First-principles data

Crystal & Functional & Remark & Result \\
\hline
amorphous Ti60Al40 oxide & r²SCAN+rVV10 & a learned potential made the glass & mass density (ρ) 3.629 g/cc; elastic modulus 132 GPa; avg. CN of cations 5.23; mean bond distance 1.892 Å; energy of formation -3.26 eV/atom \\
melt-quenched amorphous Se$_{0.62}$Ga$_{0.26}$Ge$_{0.06}$Si$_{0.06}$ & r²SCAN with HSE06's shift & a learned potential made the glass & refractive index at 1550 nm 2.436 \\
melt-quenched amorphous Hf$_{0.64}$Al$_{0.22}$Sc$_{0.14}$O$_{x}$ & r²SCAN with HSE06's shift & a learned potential made the glass & calculated Tauc bandgap E$_{g}$ 5.53 eV; refractive index at 633 nm 2.033 \\
amorphous Si53Sr21Y19Ca7 oxynitride with 17% N & r2SCAN & a learned potential made the glass & DC dielectric constant 10.8 \\
amorphous Fe63Co21Zr9Ta7 & r2SCAN & a learned potential made the glass & mass density (ρ) 8.660 g/cc; mean coordination number (MCN) 12.7; mean bond distance 2.663 Å; energy of formation 0.0507 eV/atom \\
melt-quenched amorphous Ti$_{0.72}$Ta$_{0.15}$Zn$_{0.13}$O$_{x}$ & r²SCAN with HSE06's shift & a learned potential made the glass & calculated Tauc bandgap E$_{g}$ 3.97 eV; refractive index at 633 nm 2.382 \\
melt-quenched amorphous tin indium gallium oxide (In/(Sn+In+Ga) = 0.27, Ga/(Sn+In+Ga) = 0.14) & r²SCAN+rVV10 & a learned potential made the glass & mass density (ρ) 6.579 g/cc; elastic modulus 121 GPa; avg. CN of cations 5.68; mean bond distance 2.076 Å; energy of formation -1.79 eV/atom \\
amorphous Al74B26 oxide & r²SCAN+rVV10 & a learned potential made the glass & mass density (ρ) 2.928 g/cc; elastic modulus 145 GPa; avg. CN of cations 4.26; mean bond distance 1.731 Å; energy of formation -3.03 eV/atom \\
melt-quenched amorphous Y$_{0.49}$Zr$_{0.3}$Hf$_{0.21}$O$_{x}$ & r2SCAN & a learned potential made the glass & DC dielectric constant 20.3 \\
amorphous Si72Y28 oxynitride with 48% N & r²SCAN+rVV10 & a learned potential made the glass & mass density (ρ) 3.616 g/cc; elastic modulus 142 GPa; avg. CN of cations 4.67; mean bond distance 1.955 Å; energy of formation -2.26 eV/atom \\
amorphous Si50Na23P21Ba6 oxide & r²SCAN with HSE06's shift & a learned potential made the glass & calculated Tauc bandgap E$_{g}$ 6.68 eV; refractive index at 633 nm 1.497 \\
amorphous Hf50Y25Al17Si8 oxynitride with 44% N & r²SCAN+rVV10 & a learned potential made the glass & mass density (ρ) 7.245 g/cc; elastic modulus 144 GPa; avg. CN of cations 5.47; mean bond distance 2.125 Å; energy of formation -2.70 eV/atom \\
melt-quenched amorphous Sn$_{0.49}$Zn$_{0.37}$W$_{0.14}$O$_{x}$ & r2SCAN & a learned potential made the glass & DC dielectric constant 14.6 \\
melt-quenched amorphous Te$_{0.56}$Ge$_{0.27}$Se$_{0.17}$ & r²SCAN+rVV10 & a learned potential made the glass & mass density (ρ) 5.108 g/cc; elastic modulus 18.5 GPa; mean coordination number (MCN) 2.58; mean bond distance 2.599 Å; energy of formation -0.000674 eV/atom \\
melt-quenched amorphous Hf$_{0.74}$Y$_{0.15}$Si$_{0.11}$O$_{x}$ & r2SCAN & a learned potential made the glass & DC dielectric constant 16.9 \\
melt-quenched amorphous Hf$_{0.79}$Sr$_{0.12}$Al$_{0.09}$O$_{x}$ & r²SCAN+rVV10 & a learned potential made the glass & mass density (ρ) 8.332 g/cc; elastic modulus 127 GPa; avg. CN of cations 6.15; mean bond distance 2.148 Å; energy of formation -3.66 eV/atom \\